Calculated properties

Formula & Space group & System & Method & Remark & Result \\
\hline
PdAu2Sn3 & R-3c & Ag substitutional on Pd (AgPd), substituted fraction x = 1/4 & SOGGA & - & near-Fermi-level density of states (DOS, window half-width ≈ 0.4 eV) 0.350 states/eV per atom \\
HfV2B6 & P-31m & - & r2SCAN meta-GGA & - & a 5.266 angstrom; length of lattice vector c 3.202 angstrom \\
Ti3TaN & Pm-3m & - & WC & - & near-Fermi-level density of states (DOS, window half-width ≈ 0.4 eV) 0.673 states/eV per atom \\
(110) Co4Pt5Zn surface & P4/mmm & film thickness 5.7 Å & WC & doubtful: it includes the strain energy of another functional's geometry & surface energy σ 2.62 J/m² \\